Calculated properties

formula; system; theory; remark; energy of the quartet relative to the doublet [kJ/mol]
gaseous Ir(NH2NH)F5; -; PW6B95-D3(BJ)//ωB97X-D3(BJ); "spin-contaminated; strong spin-orbit coupling is left out"; 48.8
gaseous Ir(N(CH3)2)F5; -; r2SCAN-D4//ωB97X-D3(BJ); "spin-contaminated; strong spin-orbit coupling is left out"; 19.5
gaseous IrBr4; -; ωB97M-V//PBE0-D3(BJ); a ground state's spin is unsure; 9.3
gaseous CoCp2; -; r2SCAN-D4//PBE0-D3(BJ); a ground state's spin is unsure; 54.6
gaseous TaMe2; -; ωB97M(2)//PBE0-D3(BJ); a ground state's spin is unsure; 8.9
gaseous Mn(CO)4; -; ωB97M(2)//PBE0-D3(BJ); a ground state's spin is unsure; 47.0
gaseous Co(dmae)2; dmae: 2-dimethylaminoethoxo; PBE0-D3(BJ); -; 11.1
gaseous ZrMe; -; r2SCAN-D4//PBE0-D3(BJ); a ground state's spin is unsure; -14.8
gaseous Ir((CH3)3CNH)F5; -; r2SCAN-D4//ωB97X-D3(BJ); "spin-contaminated; strong spin-orbit coupling is left out"; 2.1
gaseous Ni(CH3N(CH3)CH2CH(CH2)O)(dmap); dmap: 1-dimethylamino-2-propoxide; PW6B95-D3(BJ)//ωB97X-D3(BJ); -; 16.2
gaseous Co(dmp)2; dmp: 3-dimethylaminopropyl; ωB97M-V//PBE0-D3(BJ); a ground state's spin is unsure; 4.9
gaseous Zr(OH); -; r2SCAN-D4//PBE0-D3(BJ); -; 1.7
gaseous Ni(CH3N(CH3)CH2C(CH3)O)(dmap); dmap: 1-dimethylamino-2-propoxide; PBE0-D3(BJ)//ωB97X-D3(BJ); -; 27.7